Computed values

Compound & Space group & System & Functional & Result \\
\hline
CaPdAu & C2/m & Cu substituting for Au, 1 in 12 & DFT (r2SCAN) & a-axis length 9.539 Å; b-axis length 5.486 Å; cell length c 5.549 Å; average nearest-neighbor distance at the 6-coordinate dopant site 2.639 Å; lattice volume change on a per-atom basis -0.930 % \\
ScIn2GaN4 & Cm & - & DFT (r2SCAN) & a-axis length 10.55 Å; b-axis length 3.205 Å; cell length c 5.542 Å \\
tetragonal Zr$_2$NiAl$_8$ & P4/mmm, No. 123 & nickel-site manganese ($\mathrm{Mn_{Ni}}$), 1 in 4 & DFT (r2SCAN) & a-axis length 4.104 Å; cell length c 10.77 Å; average nearest-neighbor distance at the 8-coordinate dopant site 2.408 Å; lattice volume change on a per-atom basis 0.294 % \\
rhombohedral Pt$_2$PdNi$_5$ & R3m, No. 160 & nickel-site silver ($\mathrm{Ag_{Ni}}$) (site 1 of 5), 5% Ag & DFT-PBEsol & a-axis length 2.644 Å; cell length c 49.80 Å; average nearest-neighbor distance at the 12-coordinate dopant site 2.636 Å; lattice volume change on a per-atom basis 1.407 % \\
trigonal PdAg$_2$F$_6$ & P$\bar{3}$1m, No. 162 & - & DFT (r2SCAN) & a-axis length 5.488 Å; cell length c 4.891 Å \\
Co7Ga & Fm-3m & - & DFT (r2SCAN) & a-axis length 7.100 Å \\
rhombohedral Sb$_2$S$_2$Se & R3m, No. 160 & selenium-site oxygen ($\mathrm{O_{Se}}$), 1 in 7 & r2SCAN+D3(BJ) & a-axis length 3.924 Å; cell length c 28.48 Å; average nearest-neighbor distance at the 3-coordinate dopant site 2.173 Å; lattice volume change on a per-atom basis 0.981 % \\
stibnite Sb$_2$S$_3$ & Pnma, No. 62 & antimony-site zirconium ($\mathrm{Zr_{Sb}}$) (3-fold site), 1 in 16 & r2SCAN+D3(BJ) & a-axis length 11.20 Å; b-axis length 3.915 Å; cell length c 10.89 Å; average nearest-neighbor distance at the 3-coordinate dopant site 2.618 Å; lattice volume change on a per-atom basis -2.944 % \\
hexagonal ZrCuGa & P$\bar{6}$m2, No. 187 & - & DFT (r2SCAN) & a-axis length 4.163 Å; cell length c 6.597 Å; crystal density 7.529 g cm⁻³; average nearest-neighbor distance ⟨d$_{NN}$⟩ 2.561 Å; separation of the closest pair of atoms 2.440 Å \\
orthorhombic Fe$_2$Pt$_5$Ge & Pbam, No. 55 & - & DFT-PBEsol & a-axis length 5.436 Å; b-axis length 10.66 Å; cell length c 3.930 Å \\
monoclinic Co$_2$Ag$_3$Al$_3$ & Cm, No. 8 & - & DFT-PBEsol & a-axis length 18.20 Å; b-axis length 2.869 Å; cell length c 4.402 Å; crystal density 7.757 g cm⁻³; average nearest-neighbor distance ⟨d$_{NN}$⟩ 2.544 Å; conventional unit-cell parameter β 103.3 deg \\
monoclinic ZrSnS$_2$Se$_2$ & C2/m, No. 12 & - & r2SCAN+D3(BJ) & a-axis length 13.68 Å; b-axis length 3.728 Å; cell length c 6.570 Å \\
tetragonal CuInSiTe$_4$ & I$\bar{4}$, No. 82 & copper-site manganese ($\mathrm{Mn_{Cu}}$), 1 in 5 & DFT (r2SCAN) & a-axis length 6.329 Å; cell length c 11.33 Å; average nearest-neighbor distance at the 4-coordinate dopant site 2.720 Å; lattice volume change on a per-atom basis 2.439 % \\
monoclinic TiSi$_2$ & C2/c, No. 15 & titanium-site niobium ($\mathrm{Nb_{Ti}}$), 1 in 10 & DFT (r2SCAN) & a-axis length 3.527 Å; b-axis length 13.54 Å; cell length c 3.574 Å; average nearest-neighbor distance at the 10-coordinate dopant site 2.690 Å; lattice volume change on a per-atom basis 0.433 % \\
cubic Ba$_2$TiSnO$_6$ & Fm$\bar{3}$m, No. 225 & - & DFT-PBEsol & a-axis length 8.094 Å \\
triclinic PdGeSe$_4$ & P$\bar{1}$, No. 2 & germanium-site antimony ($\mathrm{Sb_{Ge}}$), 1 in 6 & rVV10 & a-axis length 3.747 Å; b-axis length 6.143 Å; cell length c 6.464 Å; average nearest-neighbor distance at the 6-coordinate dopant site 2.746 Å; lattice volume change on a per-atom basis 1.242 % \\